{"formula": "orthorhombic In2Al2GaP4As", "sg": "Imm2", "xc": "PBEsol+D3(BJ)", "remark": "doubtful: it includes the strain energy of another functional's geometry", "ΔH_mix relative to In2Al3P4As (Imm2) and In2Ga3P4As (Imm2) [meV per atom]": -3.501}